Simulation summary

Q: What does r2SCAN molecular dynamics give for one impact of a neutral 25 eV Ar atom on Cl-Si(100)(2×1) with one Si-Cl bond on each dimer atom (incident along the normal, aimed at a point 0.1 Å from the middle of the widest gap between the top atoms, on a line that passes 1.90 Å from Si 1.2 Å below the top and 0.15 Å from Si 2.5 Å below the top, slab at 0 K, depths below the host's highest atom, negative above it) (remark: one trajectory, not a mean)?
A: The distance between the projectile and the closest atom at time 37.3 fs is 2.75 Å, the distance between the projectile and the closest atom at time 43.4 fs is 2.37 Å, the distance between the projectile and the closest atom at time 56.9 fs is 1.61 Å, the distance between the projectile and the closest atom at time 102.7 fs is 2.87 Å, the distance between the projectile and the closest atom at time 268.3 fs is 2.62 Å and the distance between the projectile and the closest atom at time 388 fs is 3.10 Å.

Q: What does r2SCAN give for an In dangling bond (backed by two As and two O) near the interface of Al2O3 on In-terminated InAs(001) (1.0 Å into the InAs from interface 1, the upper cation-terminated (001) face of InAs against Al2O3, total charge 0, reaction: In• + H2 → In-H + H) (remark: one path at one site in one model; the released atom ends up bonded, not free; may include a change elsewhere in the stack; a carrier stays in the bands, so the reacting atoms have another charge; not checked against measurements)?
A: The activation energy of the forward reaction is 1.81 eV, the reverse energy barrier is 0.75 eV and the reaction energy ΔEr (EFS − EIS) is 1.06 eV.

Task: estimate the PBE0-D3(BJ) result for gaseous MoCl5(thf) (thf: tetrahydrofuran).
Answer: shortest center-to-ligand Mo-Cl distance 2.244 Å, longest Mo-Cl bond length, centre to ligand 2.308 Å, central-atom-to-ligand Mo-O distance 2.163 Å, intrinsic atomic orbital (IAO) charge of the central Mo atom 1.27 e and QTAIM atomic charge q(Mo) at the central atom 2.22 e

Q: What does r2SCAN+rVV10 give for a slab model of the orthorhombic Pca21 HfO2 (011) surface (free-standing, 4 cation layers) (polarization along c, 1 OH⁻ adsorbed on the positive surface and 1 H⁺ on the negative surface per 37 Å² cell) (remark: not checked against measurements)?
A: The d_1,2 (cation layers numbered from the P+ surface) is 1.340 Å, the d_2,3 (cation layers numbered from the P+ surface) is 2.046 Å and the d_3,4 (cation layers numbered from the P+ surface) is 1.538 Å.

Q: What does r2SCAN give for an added zinc atom in amorphous SiO2 with OH/Si = 1/6 (total charge +1, EF halfway between the band edges, sample mean over cells with the metal at each cell's lowest-energy site) (remark: not checked against measurements; the glass is a bond-switching model)?
A: The formation energy with μ_Zn = E(bulk Zn) is 1.65 eV and the solution energy relative to a free Zn atom is 0.18 eV.

Task: estimate the r2SCAN+rVV10 result for hexagonal layered GaN with the atomic layers fixed flat (wz (0001) in-plane lattice, ε∥ = -3%).
Answer: average QTAIM atomic charge of Ga 1.65 e and average QTAIM atomic charge of N -1.65 e

Task: estimate the HSE06 result for Cr on Si's site in 4H-SiC (P63mc) (4H polytype, charge 0, spin 1, on the quasi-cubic site of Si, about C3v symmetry, nucleus: C with 4 Si at 1.89 to 1.90 Å, 3.11 Å from the atom with the most spin).
Answer: ¹³C hyperfine A-tensor eigenvalue closest to zero 1.26 MHz, A(¹³C) principal value (second largest in magnitude) -1.45 MHz, principal ¹³C hyperfine coupling constant of largest magnitude -1.45 MHz and core contribution to A_iso(¹³C) 0.44 MHz

Q: What does rev-vdW-DF2 give for an ordered monolayer of the phosphonic acid C2H7O3P (R-PO(OH)2 → RPO3H* + ½ H2, R = ethyl) on clean copper (111) surface (molecular coverage 4.55 nm⁻², 1 per periodic cell) (remark: this kind of calculation missed its lab check; such changes were mostly too negative)?
A: The work function difference (coated minus uncoated) is -1.13 eV.

Q: What does r2SCAN-D4//ωB97X-D3(BJ) give for the reactant complex of the gas-phase ligand exchange SiH(N(CH3)2)3 + Al(CH3)3 → Si(CH3)(N(CH3)2)3 + AlH(CH3)2 (total electron spin 0) (remark: not checked against measurements)?
A: The ΔH_298 with respect to the isolated reactants is -79.6 kJ/mol.

Task: estimate the r2SCAN with HSE06 band edges result for substitutional bismuth on the zirconium site (Bi_Zr) in tetragonal ZrO2 (P42/nmc) (remark: spin-orbit coupling matters here, and is left out; the host's gap may be too narrow; this method missed its lab check).
Answer: (+/-) level relative to the valence band maximum 2.18 eV and (+/-) level's depth below the conduction band minimum 3.53 eV

Task: estimate the PBEsol ΔSCF on r2SCAN+rVV10 geometries result for an O atom (bonded to 2 Si of the surface) of reacted O3 (split into O (on Si) and O2 (on Ge and Si)) on Si0.5Ge0.5(100)(2×1) surface with one hydrogen atom bonded to each end of every dimer (surface coverage 0.82 nm⁻²) (remark: one random arrangement of the alloy; other products may be lower).
Answer: binding energy Eb of the oxygen 1s level with respect to the vacuum level of the surface without adsorbates (calibrated to one measured line) 536.02 eV

Task: estimate the r2SCAN+rVV10 on rescaled rev-vdW-DF2 geometries result for Pd(100) with one Pd atom 1.9 Å below the surface replaced by Ni (remark: the same calculation in rev-vdW-DF2 missed its lab check on pure metals).
Answer: ΔE_subst with ferromagnetic Ni(s) as source and Pd(s) as sink 0.30 eV

Q: What does ωB97M-V//ωB97X-D3(BJ) give for the gas-phase ion-pair formation e⁻ + IMe → C4H5N2⁻ (SMILES C[N+]1=[C-][N]C=C1) + CH3⁺ + e⁻ (parent molecule: 1,3-dimethylimidazol-2-ylidene) (remark: not checked against measurements)?
A: The thermodynamic energy threshold E_thr at 0 K is 11.27 eV.

Task: estimate the harmonic transition-state theory on RPBE//rev-vdW-DF2 result for loss of one O atom from adsorbed HCO to the surface, forming CH* and O*, on Al-terminated Al3Ta(110).
Answer: base-10 logarithm of the forward reaction rate constant in s⁻¹ at 200 °C 12.2, base-10 logarithm of the forward reaction rate constant in s⁻¹ at 300 °C 12.4, base-10 logarithm of the forward reaction rate constant in s⁻¹ at 400 °C 12.5 and log₁₀(k_−1/s⁻¹), reverse step, per site with θ = 1 for each reacting adsorbate, T = 300 °C -1.4

Q: What does PBEsol give for the Σ3 (331)/(5 5 11)[1-10] asymmetric tilt grain boundary in fcc Al (remark: the same calculation in r2SCAN missed its lab check)?
A: The γGB is 0.232 J m-2.

Task: estimate the DD-r2SCAN + one-dimensional multiphonon theory with HSE06 coupling result for Mg on Zn's site next to a vacancy of O in InGaZnO4 (P2/m) (with its cations ordered, on the O site with 3 In + 1 Zn neighbours at a mean 2.12 Å, net spin 0 μB at charge +2 and 1 μB at charge +1) (remark: one charge is never the lowest (negative U); the pair isn't bound at some charges; from an extrapolated curve; near or past the s-wave limit, so it only shows fast capture; such values missed their lab check badly, and real capture can be far faster).
Answer: electron trapping cross-section at 300 K, direct multiphonon mechanism, trap charge +2 before capture 7.6e-12 cm²